Simulation summary

| Compound | Space group | experiment | Functional | Remark | Result |
|---|---|---|---|---|---|
| Hf<sub>3</sub>Zr (30-31) surface | P6<sub>3</sub>/mmc, no. 194 | - | r2SCAN | - | surface energy 1.95 J/m2 |
| Sc<sub>5</sub>MgAl<sub>4</sub> | P4/mmm, no. 123 | - | r2SCAN | - | mass per unit volume 2.98 g/cm^3; E<sub>compound</sub> − E<sub>competing</sub> phases 20 meV per atom; cohesive energy of the solid 4.01 eV/atom; total DOS at the Fermi energy 0.48 per eV per atom |
| pyrochlore La<sub>2</sub>Hf<sub>2</sub>O<sub>7</sub> | Fd-3m, no. 227 | - | HSE06, on the structure from r2SCAN | - | high-frequency dielectric constant (HSE06) 4.05 |
| BaAgGa6 | P4/mmm | - | r2SCAN with the coupling to phonons | - | γ (r2SCAN, with SOC correction if any) 8.77 mJ/(mol K²) |
| Zr<sub>3</sub>P (310) surface | P4<sub>2</sub>/n, no. 86 | - | r2SCAN | - | surface energy 1.88 J/m2 |
| Cd<sub>5</sub>OS<sub>4</sub> | I-4m2, no. 119 | - | HSE06 | - | computed bandgap 1.72 eV |
| Ba<sub>2</sub>Mg | I4/mmm, no. 139 | - | vdW-DF3-opt2 | - | magnetic moment per atom 0.00 μB/atom |
| α-SnWO<sub>4</sub> | - | band gap = 1.7 eV (α (orthorhombic), indirect, approximate) | HSE06 | - | computed bandgap 2.39 eV |
| LuFe<sub>2</sub>Si<sub>2</sub> | I4/mmm, no. 139 | - | r2SCAN | - | magnetic moment per atom 0.99 μB/atom |
| Sc3GeTe2 | R-3m | - | r2SCAN | - | atomic volume 24.2 Å³/atom |
| TiV<sub>2</sub>O<sub>4</sub> | P-1, no. 2 | - | r2SCAN+U with independent particles and r2SCAN+U's gap, where absorption reaches 1 per μm | by direct transitions alone, 0.13 eV above the indirect gap | threshold energy hν for an absorption coefficient of 1 per micron 0.79 eV |
| HfZr<sub>5</sub>Zn<sub>4</sub> | P4mm, no. 99 | - | linear response in r2SCAN | - | λ<sub>e</sub>-ph 0.37 |